First-principles data

compound & space group & case & expt. & method & remark & result \\
\hline
cubic AsLiMg & F-43m, No. 216 & at 10 GPa & - & PBEsol & - & reciprocal of the direction-averaged inverse hole effective mass 0.310 m_e \\
zinc-blende CdSe & F-43m & +0.8% biaxial strain in the (111) plane & unstrained CdSe (P63mc): hole mass = 0.6 m_e & PBEsol & - & reciprocal of the direction-averaged inverse hole effective mass 0.142 m_e; E(ε) − E(0) 0.769 meV per atom; ⟨σ∥⟩ (tension positive) 0.676 GPa \\
wurtzite aluminum nitride & P6_3mc, No. 186 & +1% biaxial strain in the (0001) plane & - & PBE+D3(BJ) & - & reciprocal of the direction-averaged inverse hole effective mass 0.658 m_e; E(ε) − E(0) 2.846 meV per atom; ⟨σ∥⟩ (tension positive) 4.421 GPa \\
trigonal CaP2Zn2 & P-3m1, No. 164 & - & - & PBEsol & - & reciprocal of the direction-averaged inverse hole effective mass 0.216 m_e \\
perovskite cesium cadmium fluoride & - & +1% biaxial strain in the (001) plane & - & PBEsol & doubtful & reciprocal of the direction-averaged inverse hole effective mass 0.947 m_e \\
trigonal Mg2Sb2Sr & P-3m1, No. 164 & on the lattice of CaMg2Sb2 & - & PBEsol & - & reciprocal of the direction-averaged inverse hole effective mass 0.211 m_e \\
rutile tin dioxide & - & - & - & PBE & - & reciprocal of the direction-averaged inverse hole effective mass 1.507 m_e \\
beta-cristobalite SiO2 & I-42d & at 2 GPa & - & r2SCAN & doubtful & reciprocal of the direction-averaged inverse hole effective mass 5.582 m_e \\
zinc-blende gallium phosphide & F-43m, No. 216 & at 1 GPa & GaP (F-43m) at ambient pressure: hole mass = 0.5 m_e (mean value), Young's modulus = 142 GPa, C11 = 141.2 GPa (single crystal, 300 K); GaP (zincblende, F-43m): C12 = 62.53 GPa (single crystal, 300 K, n-type, 1-8e16 cm-3); GaP (zincblende, F-43m) at ambient pressure: shear modulus = 58 GPa (isotropic polycrystal average) & PBEsol & - & reciprocal of the direction-averaged inverse hole effective mass 0.210 m_e; polycrystalline shear modulus in the Voigt-Reuss-Hill approximation 53.48 GPa; VRH-averaged elastic modulus E 133.8 GPa; c11 138.9 GPa; c12 64.61 GPa \\
cubic cesium calcium hydride (CsCaH3) & Pm-3m, No. 221 & - & - & PBEsol & doubtful & reciprocal of the direction-averaged inverse hole effective mass 0.784 m_e \\
cubic sodium iodide (NaI) & Fm-3m, No. 225 & - & shear modulus = 8.4 GPa, Young's modulus = 22 GPa, C11 = 30.3 GPa (NaCl type, single crystal, 298 K), C12 = 8.8 GPa (NaCl structure, single crystal, 298 K, adiabatic, ultrasonic), C44 = 7.4 GPa (295 K) & PBE & - & reciprocal of the direction-averaged inverse hole effective mass 0.815 m_e; polycrystalline shear modulus in the Voigt-Reuss-Hill approximation 8.31 GPa; VRH-averaged elastic modulus E 21.06 GPa; c11 29.47 GPa; c12 7.87 GPa; c44 6.97 GPa \\
tetragonal AlAs2B & P-4m2, No. 115 & +1% biaxial strain in the (001) plane & - & r2SCAN & - & reciprocal of the direction-averaged inverse hole effective mass 0.231 m_e; E(ε) − E(0) 1.915 meV per atom; ⟨σ∥⟩ (tension positive) 1.760 GPa \\
tetragonal Al2AsSb & P-4m2, No. 115 & at 4 GPa & - & PBEsol & - & reciprocal of the direction-averaged inverse hole effective mass 0.211 m_e \\
O3-sodium cobalt oxide & - & - & - & LDA & doubtful & reciprocal of the direction-averaged inverse hole effective mass 5.931 m_e \\
rhombohedral NNaOSi & R3m, No. 160 & - & - & r2SCAN & doubtful: the gap is so narrow that the bands may be inverted & reciprocal of the direction-averaged inverse hole effective mass 1.057 m_e \\
tetragonal HgI4Na2 & P-42m, No. 111 & - & - & PBEsol & - & reciprocal of the direction-averaged inverse hole effective mass 0.994 m_e; c11 14.16 GPa; c12 3.96 GPa; c13 4.41 GPa; c33 3.79 GPa \\